Simulation summary

The point defect P_Se in a sheet of Mg₂SeI₂ (1 out of 9) was studied in r²SCAN, where its E_vac − E_F equals 6.36 eV.

Within r²SCAN, an AlIrO₄(100) slab (Cmmm, orthorhombic) (12.4 Å thick film) is found to have an E_vac − E_F of 7.43 eV.

a SnAuCu(110) slab (F-43m, cubic) (4.3 Å thick film) was studied in GGA-PBEsol, where its E_vac − E_F equals 4.39 eV.

a Ni₂PtCo₂(001) slab (C2/m, monoclinic) (4.0 Å thick film) was studied in r²SCAN, where its E_vac − E_F equals 4.31 eV.